DFT results

Mobile holes (h⁺) in Cu₂InGaSe₄ [I4̄2m] was studied in r2SCAN + spin-orbit coupling (remark: The undoped crystal's own electrons and holes change the coefficient by 10 μV/K or more up to 10¹⁹ per cm³ at 300 K, up to 10¹⁹ at 600 K and up to 10²⁰ at 900 K, and the second set's often at heavier doping and lower temperature too. Those values, of which some even have their sign reversed, hang on the gap, and on giving electrons and holes the same relaxation time. r2SCAN usually makes a gap too narrow. HSE06 gives these bands a gap of 0.78 eV), where its S (300 K, doping 1e+18 cm⁻³) equals 32 uV/K, its S (300 K, doping 1e+19 cm⁻³) equals 311 uV/K, its S (300 K, doping 1e+20 cm⁻³) equals 165 uV/K and its S (300 K, doping 1e+21 cm⁻³) equals 65 uV/K. Electron transport in CaSn₂O₅ [P1̄] was studied in r2SCAN + spin-orbit coupling, where its S (300 K, doping 1e+18 cm⁻³) equals -353 uV/K, its S (300 K, doping 1e+19 cm⁻³) equals -168 uV/K and its S (300 K, doping 1e+20 cm⁻³) equals -48 uV/K. Mobile holes (h⁺) in CaCu₂O₄ [Pmna] was studied in r2SCAN + spin-orbit coupling (remark: The undoped crystal's own electrons and holes change the coefficient by 10 μV/K or more up to 10¹⁹ per cm³ at 900 K, and the second set's often at heavier doping and lower temperature too. Those values, of which some even have their sign reversed, hang on the gap, and on giving electrons and holes the same relaxation time. r2SCAN usually makes a gap too narrow. HSE06 gives these bands a gap of 2.52 eV), where its S (300 K, doping 1e+18 cm⁻³) equals 713 uV/K, its S (300 K, doping 1e+19 cm⁻³) equals 515 uV/K, its S (300 K, doping 1e+20 cm⁻³) equals 318 uV/K and its S (300 K, doping 1e+21 cm⁻³) equals 140 uV/K. Mobile holes (h⁺) in LaOS [Cmce] was studied in r2SCAN + spin-orbit coupling, where its S (300 K, doping 1e+18 cm⁻³) equals 561 uV/K, its S (300 K, doping 1e+19 cm⁻³) equals 362 uV/K, its S (300 K, doping 1e+20 cm⁻³) equals 166 uV/K and its S (300 K, doping 1e+21 cm⁻³) equals 26 uV/K. Mobile holes (h⁺) in HgZnSeS [R3m] was studied in r2SCAN + spin-orbit coupling (remark: The undoped crystal's own electrons and holes change the coefficient by 10 μV/K or more up to 10¹⁸ per cm³ at 600 K and up to 10¹⁹ at 900 K, and the second set's often at heavier doping and lower temperature too. Those values hang on the gap, and on giving electrons and holes the same relaxation time. r2SCAN usually makes a gap too narrow. HSE06 gives these bands a gap of 1.18 eV), where its S (300 K, doping 1e+18 cm⁻³) equals 522 uV/K, its S (300 K, doping 1e+19 cm⁻³) equals 328 uV/K, its S (300 K, doping 1e+20 cm⁻³) equals 157 uV/K and its S (300 K, doping 1e+21 cm⁻³) equals 59 uV/K. Electron transport in Bi₃GaO₆ [Cmc2₁] was studied in HSE06 + spin-orbit coupling, where its S (300 K, doping 1e+18 cm⁻³) equals -521 uV/K, its S (300 K, doping 1e+19 cm⁻³) equals -326 uV/K, its S (300 K, doping 1e+20 cm⁻³) equals -151 uV/K and its S (300 K, doping 1e+21 cm⁻³) equals -44 uV/K. Within r2SCAN + spin-orbit coupling, electron transport in K₃Nb(O₂)₄ [I4̄2m] is found to have a S (300 K, doping 1e+18 cm⁻³) of -626 uV/K, a S (300 K, doping 1e+19 cm⁻³) of -429 uV/K, a S (300 K, doping 1e+20 cm⁻³) of -237 uV/K and a S (300 K, doping 1e+21 cm⁻³) of -81 uV/K. Within r2SCAN + spin-orbit coupling, electrons in MgSnAsP [Cc] is found to have a S (300 K, doping 1e+18 cm⁻³) of -241 uV/K, a S (300 K, doping 1e+19 cm⁻³) of -88 uV/K and a S (300 K, doping 1e+20 cm⁻³) of -69 uV/K. Electrons in MgZn3O4 [Cm] was studied in HSE06 + spin-orbit coupling, where its S (300 K, doping 1e+18 cm⁻³) equals -332 uV/K, its S (300 K, doping 1e+19 cm⁻³) equals -150 uV/K and its S (300 K, doping 1e+20 cm⁻³) equals -41 uV/K. Within r2SCAN + spin-orbit coupling, electron transport in CH₄CsN₃ [Pnma] is found to have a S (300 K, doping 1e+18 cm⁻³) of -703 uV/K, a S (300 K, doping 1e+19 cm⁻³) of -504 uV/K, a S (300 K, doping 1e+20 cm⁻³) of -306 uV/K and a S (300 K, doping 1e+21 cm⁻³) of -108 uV/K. Within HSE06 + spin-orbit coupling, mobile holes (h⁺) in AlNbO₄ [Pbcn] is found to have a S (300 K, doping 1e+18 cm⁻³) of 631 uV/K, a S (300 K, doping 1e+19 cm⁻³) of 433 uV/K, a S (300 K, doping 1e+20 cm⁻³) of 242 uV/K and a S (300 K, doping 1e+21 cm⁻³) of 98 uV/K. Electrons in Ga2TaSbO8 [Cmmm] was studied in r2SCAN + spin-orbit coupling, where its S (300 K, doping 1e+18 cm⁻³) equals -480 uV/K, its S (300 K, doping 1e+19 cm⁻³) equals -286 uV/K, its S (300 K, doping 1e+20 cm⁻³) equals -129 uV/K and its S (300 K, doping 1e+21 cm⁻³) equals -46 uV/K. Mobile holes (h⁺) in Cu₂SiSeS₂ [Imm2] was studied in HSE06 + spin-orbit coupling, where its S (300 K, doping 1e+18 cm⁻³) equals 567 uV/K, its S (300 K, doping 1e+19 cm⁻³) equals 369 uV/K, its S (300 K, doping 1e+20 cm⁻³) equals 173 uV/K and its S (300 K, doping 1e+21 cm⁻³) equals 30 uV/K. Within HSE06 + spin-orbit coupling, electrons in rock-salt CsF [Fm-3m] is found to have a S (300 K, doping 1e+18 cm⁻³) of -382 uV/K, a S (300 K, doping 1e+19 cm⁻³) of -193 uV/K, a S (300 K, doping 1e+20 cm⁻³) of -62 uV/K and a S (300 K, doping 1e+21 cm⁻³) of -41 uV/K. Within r2SCAN + spin-orbit coupling, holes in YBiO3 [C2/m] is found to have a S (300 K, doping 1e+18 cm⁻³) of 666 uV/K, a S (300 K, doping 1e+19 cm⁻³) of 467 uV/K, a S (300 K, doping 1e+20 cm⁻³) of 270 uV/K and a S (300 K, doping 1e+21 cm⁻³) of 85 uV/K. Within r2SCAN + spin-orbit coupling, electron transport in Sr₃ScIrO₆ [R3̄c] is found to have a S (300 K, doping 1e+18 cm⁻³) of -621 uV/K, a S (300 K, doping 1e+19 cm⁻³) of -423 uV/K, a S (300 K, doping 1e+20 cm⁻³) of -229 uV/K and a S (300 K, doping 1e+21 cm⁻³) of -70 uV/K. Within HSE06 + spin-orbit coupling, electron transport in C₈H₈BF₂LiN₂O₄ [P2₁/m] (remark: The electrons are so heavy that they may hop rather than move in bands, which the calculation assumes) is found to have a S (300 K, doping 1e+18 cm⁻³) of -756 uV/K, a S (300 K, doping 1e+19 cm⁻³) of -558 uV/K, a S (300 K, doping 1e+20 cm⁻³) of -358 uV/K and a S (300 K, doping 1e+21 cm⁻³) of -151 uV/K. Holes in RbCu2Br3 [Cmcm] was studied in r2SCAN + spin-orbit coupling (remark: The holes are so heavy that they may hop rather than move in bands, which the calculation assumes), where its S (300 K, doping 1e+18 cm⁻³) equals 768 uV/K, its S (300 K, doping 1e+19 cm⁻³) equals 569 uV/K, its S (300 K, doping 1e+20 cm⁻³) equals 372 uV/K and its S (300 K, doping 1e+21 cm⁻³) equals 182 uV/K. Mobile holes (h⁺) in ZrS₂ [R3̄m] was studied in r2SCAN + spin-orbit coupling (remark: The undoped crystal's own electrons and holes change the coefficient by 10 μV/K or more up to 10¹⁸ per cm³ at 900 K, and the second set's often at heavier doping and lower temperature too. Those values hang on the gap, and on giving electrons and holes the same relaxation time. r2SCAN usually makes a gap too narrow. HSE06 gives these bands a gap of 1.58 eV), where its S (300 K, doping 1e+18 cm⁻³) equals 606 uV/K, its S (300 K, doping 1e+19 cm⁻³) equals 408 uV/K, its S (300 K, doping 1e+20 cm⁻³) equals 210 uV/K and its S (300 K, doping 1e+21 cm⁻³) equals 55 uV/K. Within r2SCAN + spin-orbit coupling, mobile holes (h⁺) in alpha-Bi₂O₃ is found to have a S (300 K, doping 1e+18 cm⁻³) of 584 uV/K, a S (300 K, doping 1e+19 cm⁻³) of 386 uV/K, a S (300 K, doping 1e+20 cm⁻³) of 197 uV/K and a S (300 K, doping 1e+21 cm⁻³) of 72 uV/K. Within r2SCAN + spin-orbit coupling, mobile holes (h⁺) in SiS [Cmc2₁] (remark: The undoped crystal's own electrons and holes change the coefficient by 10 μV/K or more up to 10¹⁹ per cm³ at 600 K and up to 10¹⁹ at 900 K, and the second set's often at heavier doping and lower temperature too. Those values, of which some even have their sign reversed, hang on the gap, and on giving electrons and holes the same relaxation time. r2SCAN usually makes a gap too narrow. HSE06 gives these bands a gap of 0.83 eV) is found to have a S (300 K, doping 1e+18 cm⁻³) of 469 uV/K, a S (300 K, doping 1e+19 cm⁻³) of 274 uV/K, a S (300 K, doping 1e+20 cm⁻³) of 102 uV/K and a S (300 K, doping 1e+21 cm⁻³) of 25 uV/K. Within r2SCAN + spin-orbit coupling, electrons in Hg2CdTe2S [Cmc21] (remark: The undoped crystal's own electrons and holes change the coefficient by 10 μV/K or more up to 10¹⁸ per cm³ at 600 K and up to 10¹⁹ at 900 K, and the second set's often at heavier doping and lower temperature too. Those values hang on the gap, and on giving electrons and holes the same relaxation time. r2SCAN usually makes a gap too narrow. HSE06 gives these bands a gap of 0.47 eV) is found to have a S (300 K, doping 1e+18 cm⁻³) of -90 uV/K and a S (300 K, doping 1e+19 cm⁻³) of -40 uV/K. Within HSE06 + spin-orbit coupling, electron transport in α-AlH₃ is found to have a S (300 K, doping 1e+18 cm⁻³) of -352 uV/K, a S (300 K, doping 1e+19 cm⁻³) of -168 uV/K and a S (300 K, doping 1e+20 cm⁻³) of -48 uV/K. Mobile holes (h⁺) in shortite Na₂Ca₂(CO₃)₃ was studied in r2SCAN + spin-orbit coupling, where its S (300 K, doping 1e+18 cm⁻³) equals 651 uV/K, its S (300 K, doping 1e+19 cm⁻³) equals 453 uV/K, its S (300 K, doping 1e+20 cm⁻³) equals 260 uV/K and its S (300 K, doping 1e+21 cm⁻³) equals 96 uV/K. Within r2SCAN + spin-orbit coupling, mobile holes (h⁺) in Zn₃V₂O₈ [Cmce] is found to have a S (300 K, doping 1e+18 cm⁻³) of 590 uV/K, a S (300 K, doping 1e+19 cm⁻³) of 394 uV/K, a S (300 K, doping 1e+20 cm⁻³) of 212 uV/K and a S (300 K, doping 1e+21 cm⁻³) of 92 uV/K. Electron transport in Ag₄Bi₂O₅ [Pnna] was studied in r2SCAN + spin-orbit coupling, where its S (300 K, doping 1e+18 cm⁻³) equals -609 uV/K, its S (300 K, doping 1e+19 cm⁻³) equals -411 uV/K, its S (300 K, doping 1e+20 cm⁻³) equals -215 uV/K and its S (300 K, doping 1e+21 cm⁻³) equals -57 uV/K. Within r2SCAN + spin-orbit coupling, mobile holes (h⁺) in SrGaGeH [P3m1] (remark: The undoped crystal's own electrons and holes change the coefficient by 10 μV/K or more up to 10¹⁸ per cm³ at 900 K, and the second set's often at heavier doping and lower temperature too. Those values hang on the gap, and on giving electrons and holes the same relaxation time. r2SCAN usually makes a gap too narrow. HSE06 gives these bands a gap of 0.97 eV) is found to have a S (300 K, doping 1e+18 cm⁻³) of 408 uV/K, a S (300 K, doping 1e+19 cm⁻³) of 222 uV/K, a S (300 K, doping 1e+20 cm⁻³) of 87 uV/K and a S (300 K, doping 1e+21 cm⁻³) of 32 uV/K. Within r2SCAN + spin-orbit coupling, electron transport in InGaAl₂O₆ [C2/c] is found to have a S (300 K, doping 1e+18 cm⁻³) of -359 uV/K, a S (300 K, doping 1e+19 cm⁻³) of -174 uV/K and a S (300 K, doping 1e+20 cm⁻³) of -50 uV/K. Within HSE06 + spin-orbit coupling, mobile holes (h⁺) in TaGa₃ [I4/mmm] is found to have a S (300 K, doping 1e+18 cm⁻³) of -10 uV/K, a S (300 K, doping 1e+19 cm⁻³) of -10 uV/K, a S (300 K, doping 1e+20 cm⁻³) of -10 uV/K and a S (300 K, doping 1e+21 cm⁻³) of 19 uV/K. Within HSE06 + spin-orbit coupling, electron transport in Al(OH)₂Br·2H₂O [C2/c] is found to have a S (300 K, doping 1e+18 cm⁻³) of -387 uV/K, a S (300 K, doping 1e+19 cm⁻³) of -198 uV/K and a S (300 K, doping 1e+20 cm⁻³) of -61 uV/K. Within HSE06 + spin-orbit coupling, electron transport in NASICON-type RbSn₂(PO₄)₃ is found to have a S (300 K, doping 1e+18 cm⁻³) of -407 uV/K, a S (300 K, doping 1e+19 cm⁻³) of -216 uV/K and a S (300 K, doping 1e+20 cm⁻³) of -70 uV/K. Within HSE06 + spin-orbit coupling, electron transport in Sr₇Zr(BO₃)₆ [R3̄] is found to have a S (300 K, doping 1e+18 cm⁻³) of -512 uV/K, a S (300 K, doping 1e+19 cm⁻³) of -316 uV/K, a S (300 K, doping 1e+20 cm⁻³) of -140 uV/K and a S (300 K, doping 1e+21 cm⁻³) of -29 uV/K.